| Formula | Symmetry | Case | Theory | Remark | Result |
|---|---|---|---|---|---|
| alpha-Al$_2$O$_3$ | R$\bar{3}$c | silicon substituting for aluminum, net magnetization 1 μB (q = -2), 0 μB (q = -3) | DD-r2SCAN + one-dimensional multiphonon theory with HSE06 coupling | one vibration describes it poorly; such values missed their lab check badly, and real capture can be far faster | direct multiphonon capture cross-section at 300 K (electron capture at charge -2) 3.8e-21 cm² |
| gas-phase dissociation Zn(allyl)2⁻ → Zn(allyl)⁻ + allyl | - | - | ωB97M-V//ωB97X-D3(BJ) | not checked against measurements | dissociation energy at 0 K 1.19 eV |
| α-cristobalite SiO2(101) with 4.9 single silanols per nm² | - | reaction O-Co(C5H5)* + NH3 → O-Co(NH2)* + CpH (co-reactant's ligand exchange; following O-H* + CoCp2 → O-Co(C5H5)* + CpH; the grafted Co is bonded to one O and one OH of the surface), 1.63 nm² cell | r2SCAN+rVV10 | not checked against measurements; the reference surface isn't in its lowest form | desorption energy of the gaseous product 1.24 eV |
| reaction Ru(cymene)(tmm)* + O* → Ru(cyclo[C(C(CH3)2)CHCHC(CH3)CHCH])(tmm)* + OH* on Ru(0001) precovered with 5.0 O per nm² | - | 1.59 nm² cell, cymene: p-cymene, tmm: trimethylenemethane | optB88-vdW//rev-vdW-DF2 | the same calculation in rev-vdW-DF2 missed its lab check on clean surfaces' barriers; the clean surface's cell may differ in width; the clean surface's value is doubtful | energy of the transition state less that on the clean surface, both relative to the gas 0.62 eV |
| substitutional N on an O site near the amorphous Al$_2$O$_3$/amorphous InGaZn$_4$O$_7$ interface | - | 0.3 Å into the a-Al$_2$O$_3$ from interface 1 | DFT-HSE06 | one site in one model; this method missed its lab check | transition level above valence band of amorphous InGaZn4O7 (+1/-1) 1.25 eV |
| an adlayer of BH on Ir(100) | - | 1.19 nm² cell | rev-vdW-DF2 | - | work function (14.3 per nm²) 5.53 eV; mean Bader charge per adsorbate (14.3 per nm²) 0.23 e; work function (15.9 per nm²) 5.16 eV; mean Bader charge per adsorbate (15.9 per nm²) 0.24 e; work function (21.0 per nm²) 4.14 eV; mean Bader charge per adsorbate (21.0 per nm²) 0.20 e |
| Ta2Si | I4/mcm | added Ta atom, having taken the site of one Si, which it pushed off | LAK + defect scattering theory | not checked against measurements; less reliable, as a host atom has left its site; spin-orbit coupling would change it | residual resistivity in the dilute limit (averaged over directions) 72.5 μΩ cm per at.% |
| reaction Ti(CH3)2Cp2* → Ti(cyclo[CCHCHCHCH])(CH3)2(Cp)* + H* on Si-terminated C54-TiSi2(111) precovered with 7.7 CH3 per nm² | - | 1.82 nm² surface supercell | RPBE//rev-vdW-DF2 | the surface itself rearranges; the clean surface was searched harder than the layer | energy of the transition state less that on the clean surface, both relative to the gas 2.25 eV |
| amorphous In-Ga-Zn oxide (In:Ga:Zn = 1:3:6) | - | Zn atom (neighbours O at 1.90 and 1.91 Å; H at 1.63 Å; nearest metal Ga at 2.69 Å; 1.55 Å from the defect) at an O vacancy holding one H (charge 0; as H on metal; the missing O was bonded to 1 Ga and 3 Zn; nearest metals Zn at 1.6 Å, Ga at 1.8 Å, Zn at 2.2 Å, Zn at 2.7 Å and Zn at 3.5 Å) | HSE06 on r2SCAN geometries | a learned potential made the glass; this form is never the stable one in HSE06 | net s spin on the atom (in its PAW sphere) 0.025 electrons; net p spin on the atom (in its PAW sphere) 0.059 electrons; net d spin on the atom (in its PAW sphere) 0.016 electrons |
| NbSi2 | P6222 | dissolved Li, rich limits set by the pure elements or spontaneous vacancies, ignoring other compounds | PBEsol on r2SCAN geometries | the same calculation in r2SCAN missed its lab check | equilibrium activation energy of diffusion by Si vacancies, from its most stable site (Nb-rich) 2.54 eV; equilibrium activation energy of diffusion by Si vacancies, from its most stable site (Si-rich) 4.41 eV |
| Mo-doped Σ9 (114)[1$\bar{1}$0] symmetric tilt grain boundary in bcc W | - | substituted for W, areal solute concentration 2.35 atoms/nm² | LAK + Landauer transport | the same calculation in r2SCAN missed its lab check on pure metals' clean boundaries; may not be converged | specific resistance added to the clean boundary's 0 fΩ m²; specific resistance 1.55 fΩ m²; mean electron reflection probability 54.2 %; Landauer conductance per area 0.3505 ×10¹⁵ S/m² |
| O vacancy in the interfacial region between HfO$_2$ and the Ga-terminated GaAs(001) substrate | - | 5.7 Å into the amorphous HfO2 from interface 2, the lower cation-terminated (001) face of GaAs against HfO2, at a site bonded to 3 Hf | TASK | one site in one model; one charge is only metastable; not converged with the cell's size; the same calculation in HSE06 missed its lab check | transition level above valence band of GaAs (+1/0) 3.16 eV |